Task: estimate the HISS result for Li on Zn's site next to Li on Zn's site in InGaZnO4 (P2/m) (with its cations ordered, net spin 1 μB at charge -1 and 0 μB at charge -2) (remark: the pair isn't bound at some charges; this method missed its lab check).
Answer: (2-/1-) thermodynamic transition level above the valence band edge 1.84 eV and (2-/1-) thermodynamic transition level below the conduction band edge 2.20 eV